First-principles data

Task: estimate the TASK result for complex of one oxygen vacancy and 2 hydrogen atoms near the a-Al2O3/a-SiO2 interface (1.2 Å deep in a-Al2O3, measured from interface 1) (remark: one site in one model; shallow levels aren't counted; the passivant doesn't stay bonded at the defect; a nearby site is lower; a lower state of another sort isn't counted; includes a wider rearrangement of the stack).
Answer: lowest-formation-energy charge state with the Fermi level at the valence band edge of amorphous Al2O3 4 e and thermodynamically stable charge state for EF at the a-Al2O3 CBM 0.00 e